First-principles data

We ran HSE on tetragonal KAg2PSe4 in #121 and found that its calculated bandgap energy is 1.44 eV.
We ran r²SCAN on a (110)-oriented surface of cubic Fr2NaFeCl6 in #225 (11.0 Å film) and found that its electron affinity (EA) is 5.56 eV.
When rhombohedral Co3Te4 in #166 is calculated with rVV10, the unit-cell parameter a is 3.838 Å and the cell length c is 36.13 Å.
When trigonal Sc3Cu3SeS5 in #157 is calculated with vdW-DF2, the formation energy per atom is -1.40 eV per atom.